Simulation summary

## gaseous IrF5
PBE0-D3(BJ) results
shortest Ir-F distance from centre to ligand: 1.826 Å
longest distance from the central Ir to a coordinated F: 1.876 Å
IAO charge on the central Ir: 2.22 e
Bader atomic charge at the Ir centre: 2.49 e